Computed values

Calculations on TiNi6P4 in P-6m2 with r2SCAN yield a density of 6.849 g/cm³, a mean distance to the nearest neighbour of 2.265 Å, a lattice constant a of 6.593 Å, a lattice constant c of 3.374 Å and a mean distance from the Ti site to its 12 nearest neighbours of 2.744 Å.
With r2SCAN, we obtain for Nb₂H in C222, orthorhombic a density of 7.923 g/cm³, a mean distance to the nearest neighbour of 1.943 Å, a lattice constant a of 3.396 Å, a lattice constant b of 4.821 Å, a lattice constant c of 4.784 Å and a mean distance from the Nb site to its 2 nearest neighbours of 1.943 Å.
With r2SCAN, we obtain for In2GaAlSb4 in I-4 a density of 5.277 g/cm³, a mean distance to the nearest neighbour of 2.708 Å, a lattice constant a of 6.359 Å, a lattice constant c of 12.66 Å and a mean distance from the Sb site to its 4 nearest neighbours of 2.752 Å.
Calculations on CsZnSbBr₅Cl in P1, triclinic with r2SCAN yield a density of 3.657 g/cm³, a mean distance to the nearest neighbour of 2.690 Å, a lattice constant a of 6.905 Å, a lattice constant b of 6.946 Å, a lattice constant c of 8.141 Å and a mean distance from Cl to its 2 nearest neighbours of 2.568 Å.
With r2SCAN, we obtain for Hf₃TiC₂N₂ in Cmmm, orthorhombic a density of 11.41 g/cm³, a mean distance to the nearest neighbour of 2.235 Å, a lattice constant a of 6.414 Å, a lattice constant b of 8.979 Å, a lattice constant c of 3.213 Å and a mean distance from the Ti site to its 6 nearest neighbours of 2.244 Å.
With r2SCAN, we obtain for Cu2GaAl in C2/m a density of 6.952 g/cm³, a mean distance to the nearest neighbour of 2.571 Å, a lattice constant a of 8.334 Å, a lattice constant b of 2.767 Å, a lattice constant c of 4.725 Å and a β of the conventional cell of 101.0 °.
With PBEsol, we obtain for Zr₂TiAg in P4/mmm, tetragonal a density of 7.244 g/cm³, a mean distance to the nearest neighbour of 2.980 Å, a lattice constant a of 3.064 Å, a lattice constant c of 8.258 Å and a mean distance from the Ag site to its 12 nearest neighbours of 3.033 Å.
With HSE06, we obtain for KAu in Fm-3m a density of 4.883 g/cm³, a mean distance to the nearest neighbour of 3.424 Å, a lattice constant a of 6.848 Å and a mean distance from the K site to its 6 nearest neighbours of 3.424 Å.